Calculated properties

Task: estimate the DFT (LDA) result for K2MnCl4Br2 (I4/mmm) (uniaxially strained by +2.4% along [001], zero transverse strain).
Answer: calculated band gap 0.76 eV

Q: What does N12-SX give for Y2CBrCl (Cm) (Cm site ordering)?
A: The calculated band gap is 1.62 eV.

Q: What does hybrid DFT (HSE06) give for a two-dimensional (2D) nanosheet of YI3?
A: The calculated band gap is 2.87 eV.

Q: What does evGW@r2SCAN give for K3SF (Pm-3m)?
A: The calculated band gap is 5.45 eV.

Task: estimate the r2SCAN+rVV10 result for MnP2Se2 (P-3m1) (remark: doubtful: it relaxed to a cell whose proportions differ from the given one's by over 8%).
Answer: calculated band gap 0.00 eV

Task: estimate the DFT-PBEsol result for ordered CdS0.25Se0.5Te0.25 (Amm2) (at 8 gigapascals) (remark: doubtful: the cells may differ in a second way, such as a distortion that only some of them made, so their differences needn't come from the stated change).
Answer: calculated band gap 0.27 eV

Task: estimate the GW (G0W0 from r2SCAN) result for PF3 (Ama2) (at 8 gigapascals).
Answer: calculated band gap 9.56 eV

Task: estimate the rVV10 result for C14H12Cl6Si2 (P-1) (at 0.5 GPa).
Answer: calculated band gap 3.89 eV

Task: estimate the sX-LDA result for Ca3GeSe4 (P4/mmm) (on the lattice of Ca3SnSe4).
Answer: calculated band gap 1.33 eV

Q: What does hybrid DFT (HSE06) give for Ba6Zn2AgIn3 (Immm)?
A: The calculated band gap is 0.00 eV.

Task: estimate the DSH result for NaAlSiSe4 (I-4) (lattice parameters set to NaAlSiS4 values).
Answer: calculated band gap 4.60 eV

Q: What does hybrid DFT (HSE06) give for TlC4O2F2 (P-1) (+1.5% uniaxial strain along [010]) (remark: doubtful: it relaxed to a cell whose proportions differ from the given one's by over 8%)?
A: The calculated band gap is 4.47 eV.